PtAl$_{2}$ (Fm$\bar{3}$m), V_Al–Cl complex by PBEsol on rescaled r2SCAN geometries (remark: not checked against measurements; the lowest interstitial has a host atom off its site, which may take a high barrier to reach; in the undisturbed crystal it would dissolve less, bind to vacancies much more strongly and perhaps move faster) -> log10 of the vacancies per host atom needed to trap half of the Cl (100 °C) -9.9, log10 of the vacancies per host atom needed to trap half of the Cl (400 °C) -5.3, log10 of the vacancies per host atom needed to trap half of the Cl (800 °C) -3.2
Ni$_{2}$Al$_{3}$ (P$\bar{3}$m1), V_Ni–Cl complex by r2SCAN (remark: not checked against measurements; the lowest interstitial has a host atom off its site, which may take a high barrier to reach; in the undisturbed crystal it would dissolve less, bind to vacancies much more strongly and perhaps move faster) -> log10 of the vacancies per host atom needed to trap half of the Cl (100 °C) -19.9, log10 of the vacancies per host atom needed to trap half of the Cl (400 °C) -10.9, log10 of the vacancies per host atom needed to trap half of the Cl (800 °C) -6.7
IrO$_{2}$ (P4$_{2}$/mnm), V_Ir–Cl complex by RPBE on rescaled r2SCAN geometries (remark: not checked against measurements) -> log10 of the vacancies per host atom needed to trap half of the Cl (100 °C) -44.6, log10 of the vacancies per host atom needed to trap half of the Cl (400 °C) -24.7, log10 of the vacancies per host atom needed to trap half of the Cl (800 °C) -15.4
Ti$_{2}$CN (I4$_{1}$/amd), V_Ti–Cl complex by r2SCAN (remark: not checked against measurements; the lowest interstitial has a host atom off its site, which may take a high barrier to reach; in the undisturbed crystal it would dissolve less, bind to vacancies much more strongly and perhaps move faster; the small cell strains the interstitial, raising its energy) -> log10 of the vacancies per host atom needed to trap half of the Cl (100 °C) -76.1, log10 of the vacancies per host atom needed to trap half of the Cl (400 °C) -42.2, log10 of the vacancies per host atom needed to trap half of the Cl (800 °C) -26.4
IrSi (Pnma), V_Ir–Cl complex by r2SCAN+rVV10 on rescaled r2SCAN geometries (remark: not checked against measurements; the small cell strains the interstitial, raising its energy) -> log10 of the vacancies per host atom needed to trap half of the Cl (100 °C) -47.0, log10 of the vacancies per host atom needed to trap half of the Cl (400 °C) -26.1, log10 of the vacancies per host atom needed to trap half of the Cl (800 °C) -16.4
ZrB2 (P6/mmm), Cl trapped at a vacancy of Zr by r2SCAN (remark: not checked against measurements) -> log10 of the vacancies per host atom needed to trap half of the Cl (100 °C) -98.7, log10 of the vacancies per host atom needed to trap half of the Cl (400 °C) -55.4, log10 of the vacancies per host atom needed to trap half of the Cl (800 °C) -35.3